r2SCAN+rVV10 gives Ba4PdAs2 [R-3m] a net spin moment of 0.00 μB per atom.

r2SCANh predicts that ilmenite CdTiO3 [R-3] has a net spin moment of 0.00 μB per atom.

DFT (PBEsol) predicts that GePaSb [P4/nmm, No. 129] has a net spin moment of 0.00 μB per atom.

DFT (r2SCAN) gives Co2H4Zr [Fd-3m, No. 227] a net spin moment of 0.29 μB per atom.

DFT (r2SCAN) gives Ni3Rh8 [C2/m, No. 12] a net spin moment of 0.00 μB per atom.

r2SCAN+U gives AlCrO8V2 [P-1, No. 2] a net spin moment of 0.00 μB per atom.

DFT (r2SCAN) gives HPd [Fm-3m, No. 225] a net spin moment of 0.00 μB per atom.

r2SCAN+rVV10 predicts that Ti6SnTe [Pm-3] has a net spin moment of 0.63 μB per atom.

rev-vdW-DF2 predicts that PtTe2 [P-3m1] has a net spin moment of 0.00 μB per atom.

DFT (r2SCAN) gives Mg2PdZnGe2 [P-4m2] a net spin moment of 0.00 μB per atom.

DFT (r2SCAN) gives MoBS [P-3m1] a net spin moment of 0.00 μB per atom.

DFT (r2SCAN) predicts that NdZn4Ge [P-6m2] (remark: 4f moments left out) has a net spin moment of 0.00 μB per atom.

DFT (PBEsol) gives AsPaSe [P4/nmm, No. 129] (remark: the magnetic order is undecided) a net spin moment of 0.00 μB per atom.

r2SCAN+U gives BaMn4O12Sr3 [R-3m, No. 166] a net spin moment of 0.00 μB per atom.

DFT (r2SCAN) gives rock-salt TaC [Fm-3m] a net spin moment of 0.00 μB per atom.

r2SCAN+U gives O4RhV [P4_3, No. 78] a net spin moment of 0.00 μB per atom.

DFT (r2SCAN) predicts that GeSn [R-3m, No. 166] has a net spin moment of 0.00 μB per atom.

r2SCAN+rVV10 gives NaO2Sb [Pca2_1, No. 29] a net spin moment of 0.00 μB per atom.

DFT (r2SCAN) predicts that Cs2MgMo4O16Ti [P-1, No. 2] has a net spin moment of 0.00 μB per atom.

DFT (r2SCAN) gives NbNi4TaZn2 [P4/mmm, No. 123] a net spin moment of 0.00 μB per atom.

DFT (r2SCAN) gives Al3Te5 [Pnnm, No. 58] a net spin moment of 0.00 μB per atom.

DFT (r2SCAN) gives Hg2InPb [P4/mmm, No. 123] a net spin moment of 0.00 μB per atom.

r2SCAN+rVV10 gives Al6Sb4Te3 [R3] a net spin moment of 0.00 μB per atom.

hybrid DFT (HSE06) predicts that pyrochlore Ca2O7Ta2 has a net spin moment of 0.00 μB per atom.